First-principles data

PdNb2Se3S3 (Cm) was studied in HSE06+D3(BJ) (remark: doubtful: it includes the strain energy of another functional's geometry), where its ΔH_mix relative to PdNb2S6 (C2/m) and PdNb2Se6 (C2/m) equals 0.026 meV atom⁻¹.